Ba3NiGe2O8 (P-3m1) | hybrid DFT (HSE06) | magnitude of the largest Ni magnetic moment within atomic spheres 1.76 Bohr magnetons
Mg3Ag (P63/mmc) | DFT (r2SCAN) | (ρλ)_max (worst transport axis) 11.7 ×10⁻¹⁶ Ω m²
Fe2(HPO3)F2 (Pnma) | hybrid DFT (HSE06) | computed band gap E_g 4.1 eV
MgInSn3 (Ama2) | DFT (r2SCAN) | nearest-neighbour In–Sn distance 2.88 Å | first-neighbor distance r(Sn–Sn) 2.91 Å | nearest-neighbour Mg–Sn distance 2.93 Å
Rb2AgBrCl6 (I4/mmm) | r2SCAN+rVV10 | formation energy from the elements -1.1 eV per atom
Ba2Cd2As3 (C2/m) | r2SCAN+rVV10 | CBM effective mass 0.30 m₀
EuRu2As2 (I4/mmm) | DFT (r2SCAN) | mean atoms-in-molecules (AIM) basin volume for Eu 19.4 Å³ | mean atoms-in-molecules (AIM) basin volume for Ru 17.9 Å³ | mean atoms-in-molecules (AIM) basin volume for As 19.4 Å³
Ba2CuAu3 (Fmmm) | DFT (r2SCAN) | formation energy from the elements -0.7 eV per atom